Calculated properties

DD-PBE0 on HSE06 geometries predicts that the lithium–lithium complex (Li$_{\mathrm{Al}}$–Li$_{\mathrm{Al}}$) in w-AlN (charge -1, spin 1/2, about C1 symmetry, nucleus: N with 4 Al at 1.89 to 1.90 Å, 2.83 Å from the atom with the most spin) (remark: the ground state is unsure) has a ¹⁴N isotropic hyperfine coupling constant of 5.47 MHz, a dipolar hyperfine coupling T of ¹⁴N (A∥ = A$_{iso}$ + 2T) of 1.47 MHz, a ¹⁴N NQCC of 0.16 MHz and a spin-up minus spin-down electron count in the atom's Voronoi cell of 0.026 electrons.
HSE06-D3(BJ)//r2SCAN+rVV10 with a CCSD(T) cluster correction predicts that the etch step (*Si)Si(OH)3 + H2O2(g) → *Si(OH) + Si(OH)4(g) (H2O2 breaking the last Si-Si back bond; once the site has reacted with 2 H2O) on (110)-oriented silicon in which every top surface atom carries one H atom (1.25 nm² surface cell) (remark: r2SCAN+rVV10 missed its lab check on barriers; a lower path may exist) has an activation barrier relative to the adsorbed reactants of 1.29 eV and a saddle-point energy relative to the separated-reactant asymptote of 0.79 eV.
rev-vdW-DF2//r2SCAN+rVV10 gives the ligand transfer F* + WCl6 → Cl* + WFCl5, which hands Cl to a top Zn atom (originally bonded to 4 F and 1 O) on fluorinated wurtzite ZnO(10-10), with 11.9 F per nm² (1.34 nm² cell) (remark: not checked against measurements; the surface is metastable, as it has a lower form) an initial-state adsorption energy E$_{ads}$ (negative values indicate binding) of -0.42 eV, an energy of reaction between the separated reactants and the separated products of -0.72 eV, an energy of the adsorbed products relative to the separated reactants, before desorption of -0.64 eV and a desorption energy (E$_{des}$) of the gas-phase product of -0.08 eV.
rev-vdW-DF2 predicts that Ir(hfac)(CO)$_{2}$* → Ir(hfac)(CO)* + CO* on Ir(111) with 7.4 Si atoms nm⁻² preadsorbed (1.61 nm² cell, hfac: hexafluoroacetylacetonate) (remark: this method missed its lab check on clean surfaces' barriers; the surface itself rearranges; the barrier may be too high, as the path starts above the reactants' lowest state) has a forward barrier E$_{a}$,fwd, referenced to the adsorbed reactant of 1.79 eV.
HISS predicts that an N vacancy near the interface of Al2SiO5 on GaN(0001) (6.1 Å into the GaN from interface 2, the N face, (000-1), of GaN against Al2SiO5, at a site bonded to 4 Ga) (remark: one site in one model; shallow levels aren't counted) has a charge state with minimum formation energy at the GaN VBM of 3 e and a thermodynamically stable charge state at E$_{F}$ = E$_{CBM}$ in GaN of -1 e.
PBEsol on HSE06 geometries predicts that the nitrogen–nitrogen complex (N$_{\mathrm{O}}$–N$_{\mathrm{O}}$) in m-ZrO$_{2}$ (charge +2, spin 1, on the O site with 3 Zr at a mean 2.09 Å and the O site with 3 Zr at a mean 2.09 Å, about C1 symmetry, nucleus: N with 1 N at 1.26 Å and 2 Zr at 2.23 to 2.28 Å, part of the defect and with the most spin) (remark: the ground state is unsure; the sign means little, as η is near 1) has a ¹⁴N NQCC of 0.55 MHz.
r2SCAN+rVV10 gives Ce-substituted Pca2₁ Hf$_{0.5}$Zr$_{0.5}$O$_{2}$, 12.5% of cation sites (polar-phase (001) in-plane lattice, ε$_{∥}$ = +2%, this phase in its lowest-energy epitaxial orientation, single quasirandom Hf$_{14}$Zr$_{14}$Ce$_{4}$O$_{64}$ supercell) an average AIM (Bader) charge of Ce of 2.42 e, an average AIM (Bader) charge of Hf of 2.73 e, an average AIM (Bader) charge of Zr of 2.69 e and an average AIM (Bader) charge of O of -1.34 e.
HSE06 on r2SCAN geometries predicts that an In atom (bonded to 6 O at 2.10 to 2.51 Å) in a-InZnO (In:Zn = 1:2) (defect-free, melt-quenched sample 6) (remark: such values missed their lab check, which had only other elements; a learned potential made the glass; the sign means little, as η is near 1) has a C_Q(¹¹⁵In) of -247 MHz.
r2SCAN gives the zirconium interstitial (Zr$_{\mathrm{i}}$) in θ-Al$_{2}$O$_{3}$ (space group C2/m, #12) (in the lowest-lying minimum on its diffusion path) (remark: a rival form or path lies close; not checked against measurements) a lowest of the three principal elastic dipole components, charge +2, Fermi level pinned to the VBM (positive = lattice dilation) of 25.8 eV, a median eigenvalue of P$_{ij}$ for q = +2 and E$_{F}$ = E$_{v}$ (positive = lattice expansion) of 32.3 eV and a most positive principal value of the elastic dipole tensor for charge state +2, Fermi level pinned at the VBM (positive for an expansive defect) of 37.1 eV.
r2SCAN on HSE06 geometries gives the hydrogen–tin complex (H$_{\mathrm{i}}$–Sn$_{\mathrm{Ga}}$) in wurtzite GaN (charge state +1, total spin 1/2, point group approx. Cs) (remark: this charge is never the stable one) a combined contribution of all gallium atoms to the net spin magnetisation of 0.05 electrons, a combined contribution of all hydrogen atoms to the net spin magnetisation of 0.06 electrons, a combined contribution of all nitrogen atoms to the net spin magnetisation of 0.51 electrons and a combined contribution of all tin atoms to the net spin magnetisation of 0.39 electrons.
r2SCAN+rVV10 predicts that the etch step (*O)SiF3 + ClF3(g) → *OClF2 + SiF4(g) (ClF3 breaking the last Si-O back bond; once the site has reacted with 2 HF) on amorphous SiO2 with 4.1 F per nm² (at the Si that starts bonded to F at 1.56, F at 1.57, F at 1.57 and O at 1.60 Å, whose 1.60 Å bond breaks, 1.45 nm² cell) (remark: not checked against measurements; one patch of a glass that a learned potential made; one site of one small amorphous model; the surface is metastable, as it has a lower form) has a binding energy of the reactant to the surface (negative if bound) of -0.48 eV, a net energy change from isolated reactants to isolated products of 0.38 eV, a ΔE$_{rxn}$ (separated reactants → separated products, best site found) of -0.67 eV and a reaction energy ΔE$_{r}$ (free reactants to adsorbed products, desorption excluded) of 0.00 eV.
r2SCAN+rVV10 predicts that polar orthorhombic (Pca21) ZrO2 with Y on 12.5% of the cation sites and compensating vacancies on 3.12% of the O sites ((111) film at +2% biaxial strain, one quasi-random Zr28Y4O62 cell, uniform polarization reversal through the tetragonal structure) (remark: not checked against measurements; the polar phase is strongly distorted; a more distorted form of the stress-free polar phase is lower; the tetragonal structure is distorted; the reversed state isn't stable) has a ΔE‡ to reach the t phase of 1.5 meV per formula unit.
r2SCAN on HSE06 geometries predicts that the sulfur–sulfur complex (S$_{\mathrm{O}}$–S$_{\mathrm{O}}$) in monoclinic HfO$_{2}$ (charge -1, spin 1/2, on the O site with 3 Hf at a mean 2.08 Å and the O site with 3 Hf at a mean 2.08 Å, about C1 symmetry, nucleus: S with 4 Hf at 2.40 to 3.09 Å and 1 O at 2.72 Å, part of the defect, 2.41 Å from the atom with the most spin) has a ³³S nuclear quadrupole coupling constant of -6.42 MHz and a spin-up minus spin-down electron count in the atom's Voronoi cell of 0.014 electrons.
TASK gives near-interface In_Hf in an a-HfO$_{2}$/a-InGaZnO$_{4}$ stack (at a depth of 0.4 Å in amorphous HfO$_{2}$ from interface 1, 6-fold coordinated by O) (remark: one site in one model; shallow levels aren't counted; includes a wider rearrangement of the stack) a stable charge state q at E$_{F}$ = E$_{V}$ (amorphous InGaZnO$_{4}$) of 1 e and a defect charge state with the Fermi level at the conduction band edge of amorphous InGaZnO$_{4}$ of -1 e.
PBEsol gives the band of the Si-N stretch of NH bonded to Hf and Si (mixed with the twist of NH2 bonded to Hf and Si; one mode per cell) at the reacting site after the step N-H* + N-Hf(NH2)3* → (N)2Hf(NH2)2* + NH3 (earlier: HfCl4 binds at N-H and loses Cl as HCl, then NH3 replaces the grafted group's Cl with NH2, releasing HCl (three times)) on β-Si$_{3}$N$_{4}$(0001) with 6.0 NH$_{2}$/nm² and 6.0 NH/nm² (cell area 1.5 nm²) (remark: such values missed their lab check in r2SCAN+rVV10; the product may have lower forms) a harmonic frequency ω of 865 cm⁻¹.
harmonic transition-state theory on r2SCAN+rVV10//rev-vdW-DF2 gives the splitting of surface-bound AlI$_{3}$ into surface-bound AlI$_{2}$ and I on the Al/Ir-terminated (110) face of IrAl already carrying 2.9 CH$_{2}$CHCH$_{2}$ adsorbates per square nanometer (surface cell area 1.02 nm²) (remark: the same calculation in rev-vdW-DF2 missed its lab check on clean surfaces' barriers; the saddle has no imaginary mode on a rigid slab; may be too fast, as any rise to the separated fragments isn't counted) a 200 °C forward rate constant, log10(k/s⁻¹) of 10.2, a 300 °C forward rate constant, log10(k/s⁻¹) of 10.6, a 400 °C forward rate constant, log10(k/s⁻¹) of 11.0 and a log10(reaction probability per collision from the gas) at 300 °C, site blocking by the layer ignored of 0.0.
binary-encounter-Bethe (BEB) theory on G0W0 levels//ωB97X-D3(BJ) predicts that gaseous Zr(NH2)(NMe2) (name: amido(dimethylamido)zirconium) (remark: not checked against measurements; a ground state's spin is unsure; spin-contaminated) has a total electron impact ionisation cross-section at 50 eV of 18.1 Å², a total electron impact ionisation cross-section at 70 eV of 18.5 Å², a total electron impact ionisation cross-section at 100 eV of 17.6 Å², a total electron impact ionisation cross-section at 200 eV of 13.6 Å², a total electron impact ionisation cross-section at 500 eV of 7.86 Å² and a total electron impact ionisation cross-section at 1000 eV of 4.73 Å².
RPBE on r2SCAN geometries predicts that Cr on V's site in VN (space group P-6m2) (rich limits set by the pure elements or spontaneous vacancies, ignoring other compounds) (remark: not checked against measurements) has a heat of solution of bulk chromium at the V-rich limit of 1.03 eV and a heat of solution of bulk chromium at the N-rich limit of -0.92 eV.
ωB97M-V/SMD//B3LYP-D4 gives the second transition state in the aqueous oxidation of the Si-C bond of Si(OH)2F-CH3 (a cluster model of a low-k organosilicate) by H2SO5 (3 further explicit waters, etchant at 1 mol/L, its parts already together, multistep oxidation; at this point: C-O forms, Si-C breaks, O-O breaks and H transfer) (remark: probably too high, as this functional overestimates saddles with a long O-O bond) a WBI(Si–C_leaving) of 0.55, an IAO charge on the central Si atom of 1.89 e and an intrinsic atomic orbital (IAO) charge of the departing carbon of -0.80 e.
r2SCAN with half a core hole gives an O atom (neighbours Zn at 1.92 Å (which has 4 O), Zn at 2.07 Å (5 O), In at 2.08 Å (5 O)) in a-InZnO (In:Zn = 5:1) (pristine structure from quench run 7, 1 eV line broadening, absolute energy scale set by the measured peak of ZnO) (remark: such values missed their lab check; a learned potential made the glass) an E$_{onset}$ (O K-edge, σ = 0.25 Mb) of 531.09 eV, an E$_{centroid}$ (O K-edge XAS, 528–548 eV) of 538.29 eV and an energy of the absorption maximum in the single-peaked O K-edge spectrum of 534.6 eV.
r2SCAN gives vacancy-assisted tungsten migration in PtAl$_{2}$ (space group Fm-3m, #225) (replacing aluminum, with an aluminum-site vacancy as its partner) a tungsten Bader net charge in the minimum-energy state of 0.92 e, a local magnetic moment on W in the most stable configuration of 0 μ_B, a ground-state relaxation volume of -4.2 Å³, a minimum W-Pt distance in the ground state of 2.52 Å and a minimum W-Al distance in the ground state of 2.94 Å.
r2SCAN+rVV10 predicts that polar orthorhombic (Pca21) ZrO2 with Sc on 6.25% of the cation sites and Mo on 3.12% of the cation sites (stress-free, one quasi-random Zr29Sc2MoO64 cell, uniform polarization reversal with oxygen crossing the cation planes, through Pbcm) has a cell volume per cation at the saddle point of 32.89 Å³ and a calculated band gap (at the transition state) of 2.24 eV.
G0W0@ωB97X-D3(BJ)//ωB97X-D3(BJ) gives gaseous BClBr2 (name: dibromochloroborane) (remark: not checked against measurements) an IE of occupied level 8, numbered from the top with degenerate levels merged of 24.6 eV, an IE of occupied level 9, numbered from the top with degenerate levels merged of 25.1 eV and an IE of occupied level 10, numbered from the top with degenerate levels merged of 26.7 eV.
BEEF-vdW on rev-vdW-DF2 geometries predicts that an ordered monolayer of the sulfonic acid C8H18O3S (R-SO3H → RSO3* + H*, R = octyl, H* on a surface anion) on uncovered β-Ga$_{2}$O$_{3}$ (010) surface (remark: not checked against measurements; the uncoated surface has a lower, rebuilt form; a small difference, which magnifies errors) has a reaction energy per additional molecule as coverage goes from 1.46 to 2.91 nm⁻² (negative if favourable) of -2.5 eV and a reaction energy per additional molecule as coverage goes from 2.91 to 4.37 nm⁻² (negative if favourable) of -2.1 eV.